Computed values

the aqueous cleavage of the Ga-P bond of Ga(OH)2(H2O)-PH2 (a cluster model of GaP) by H3PO4 (3 further explicit waters, etchant at 1 mol/L, a path on which the metal first binds the new group) was studied in ωB97M-V/SMD//B3LYP-D4 (remark: this method missed its lab check; the metal has fewer neighbors than in many solids, so may react far more easily than its film; the metal may hold too few waters; ωB97M-V's barriers on metals are below measured ones), where its Gibbs free energy barrier at 25 °C (largest rise from the reactants or any preceding minimum) equals 74.9 kJ/mol and its decadic logarithm of the Eyring–Polanyi rate per bond in s⁻¹ at 25 °C with etchant at 1 mol dm⁻³ equals -0.3.
sulfur adatom on a free-standing trigonal-prismatic (2H) MoSe2 monolayer was studied in HSE06 (remark: the defect holds the carrier little better than the perfect sheet does; such values missed their lab check), where its charge-state transition level (0/−1) referenced to the VBM equals 2.23 eV, its charge-state transition level (0/−1) under the CBM equals -0.25 eV and its (0/-1) charge transition level relative to the vacuum level equals -3.49 eV.
Within rev-vdW-DF2, bond scission in Mo(HI)N* to give MoN* and HI* on a β-Mo2N(001) slab terminated by Mo and N atoms (remark: this method missed its lab check) is found to have an intrinsic activation energy of the surface step, from the adsorbed reactant of 0.36 eV.
Within RPBE-D3//r²SCAN+rVV10, Si(nPr)(OMe)3 adsorbed on amorphous SiO2 with 2.1 OSiMe3 and 2.1 OH per nm² (adsorbed as the whole molecule, 0.69 per square nanometre) (remark: not checked against measurements; one small patch, and a learned potential made the glass; the surface is metastable, as it has a lower form) is found to have an adsorption energy E_ads (negative = exothermic) of -0.72 eV.
Within scalar-relativistic r²SCAN, the Co–Kr pair (neutral atoms, isolated) (lowest state identified, spin-unrestricted SCF) is found to have a net number of unpaired spins at a separation of 2.2 Å of 3, a net number of unpaired spins at a separation of 2.4 Å of 3, a net number of unpaired spins at a separation of 2.6 Å of 3 and a net number of unpaired spins at a separation of 2.8 Å of 3.
Within DD-PBE0, interstitial O in amorphous In-Ga-Zn-O with an In:Ga:Zn atomic ratio of 1:3:2 (at a site where it rests at charge 0 as a peroxide ion, with O bonded to Ga at 1.88 Å, Zn at 2.08 Å, and O bonded to Ga at 1.84 Å, Fermi level at the conduction band minimum, against ½O2) (remark: a learned potential made the glass; not checked against measurements, and a related check on crystals missed; a single hole may be bound too weakly; one site in one model) is found to have a formation energy in charge state -1 of -0.29 eV.
Within HSE06 + a hydrogenic model with r²SCAN's band mass, a Si_Y center in YAl3N4 in Cm (atomically ordered alloy) (remark: the host's gap may be too narrow; this method missed its lab check) is found to have a charge-state transition level (+1/0) referenced to the VBM of 3.70 eV and a charge-state transition level (+1/0) under the CBM of 0.04 eV.
A Ga atom (neighbours O at 1.81, 1.82, 1.85 and 1.91 Å; nearest metal Zn at 2.97 Å; 4.33 Å from the defect) at an O vacancy (charge +1; the missing O was bonded to 3 Ga; nearest metals Ga at 1.6 Å, Ga at 1.9 Å, Ga at 2.7 Å, Zn at 3.2 Å and Zn at 3.2 Å) in a-Ga-Zn-O (cation ratio Ga:Zn = 1:1) was studied in HSE06 on r²SCAN geometries (remark: not checked against measurements; a learned potential made the glass; this method's Ga and In couplings were 30 to 70% too small in two measured radicals; the isotropic part lacks core polarization; this form is never the stable one in HSE06), where its A_iso(⁶⁹Ga) equals 23.6 MHz, its ⁶⁹Ga hyperfine tensor principal component with the smallest absolute value equals 21.0 MHz, its principal ⁶⁹Ga hyperfine coupling constant of intermediate magnitude equals 21.8 MHz and its principal ⁶⁹Ga hyperfine coupling constant of largest magnitude equals 27.9 MHz.